Calculated properties

* CuAl3 [C2/m, no. 12], neutral Cu vacancy (VCu), Cu-rich case, periodic cell with 48 atoms: vdW-DF-cx (remark: doubtful: it includes the strain energy of another functional's geometry) formation energy 0.91 eV
* Heusler LiAg2Sn [Fm-3m, no. 225], (110) surface, 4.6 Å thick film: PBEsol work function 4.01 eV
* ZnNi2O4 [Fd-3m, no. 227]: SevenNet-0 (machine-learned potential) volume 10.3 Å³/atom
* vacancy-ordered double perovskite cesium tellurium iodide: LDA volume 41.5 Å³/atom
* Sc3InN4 [Pmmm]: LDA volume 11.2 Å³/atom
* K2Ge2CS [P3m1, no. 156], (11-20) surface, 7.0 Å thick film: PET-OMat-S (machine-learned potential) surface energy -0.26 J/m2
* BaAg2TiSe4 [I222, no. 23], (001) surface, 4.2 Å thick film: LDA ionization potential 5.71 eV
* TiCuAl4 [P4/nmm, no. 129], (100) surface, 6.0 Å thick film: PBE density of states within about 0.2 eV of the Fermi level 0.800 states/eV per atom
* germanium nitride [P31c, no. 159], neutral N vacancy (VN) (site 3 of 4), Ge-rich case, periodic cell with 28 atoms: PET-OMat-S (machine-learned potential) formation energy 2.19 eV
* hcp hafnium: LDA density of states within about 0.2 eV of the Fermi level 0.862 states/eV per atom
* AuCuSn2 [Pnnm, no. 58]: LDA (remark: doubtful: it includes the strain energy of another functional's geometry) formation energy -0.05 eV/atom
* hexagonal lanthanum oxide, (11-20) surface, 7.8 Å thick film: PBE electron affinity 1.25 eV [experiment: La2O3 (P-3m1): electron affinity 1.9 eV]
* Ta2WMo2 [Fmmm, no. 69], (010) surface, 4.6 Å thick film: LDA (remark: doubtful: it includes the strain energy of another functional's geometry) surface energy 3.24 J/m2
* Sc2AlInN4 [Pmm2, no. 25]: PBE mean electronic relative permittivity 8.294
* wurtzite CdSe [P63mc], neutral Se vacancy, 36-atom cell, Cd-rich: PBE formation energy 1.55 eV
* Sb2Se2Te [R-3m, no. 166], atomically thin sheet, 1L nanosheet: WC electron effective mass 0.10 m_e
* cubic strontium titanate, La atom occupying a Sr lattice site (LaSr), 1/8 substitution: r2SCAN lattice constant a 3.916 Å, mean distance from the doped site to its 12 nearest neighbours 2.724 Å, change in volume per atom 0.238 %
* ZrTaCN [P3m1, no. 156], (11-20) surface, 7.9 Å thick film: PBE mean distance to the nearest neighbour 2.143 Å, distance between the film's outermost nuclei 6.424 Å, shortest distance between two atoms 2.051 Å
* MgZnO2 [Pmn21], (100) surface, 9.8 Å film: PW91 (remark: doubtful: it includes the strain energy of another functional's geometry) surface energy 1.31 J/m2
* HfZrSeS3O2, As atom occupying an O lattice site (AsO) (next to 1 S) in a sheet, 25% As-doped, at an in-plane biaxial strain of -2%: r2SCAN (remark: doubtful) work function 5.23 eV
* GeSi3O8 [Immm, no. 71], (001) surface, 9.2 Å thick film: HSE06@PBE calculated band gap 3.96 eV
* Cs2FI [P4/mbm], Te substituting for I, 1 in 8: SevenNet-l3i5 (machine-learned potential) substitution energy 1.95 eV
* YGe3 [Cmcm], (001) surface, 3.9 Å film: r2SCAN surface energy 0.86 J/m2
* Sn2GePb [P3m1, no. 156], (11-20) surface, 4.5 Å thick film: PBEsol surface energy 0.48 J/m2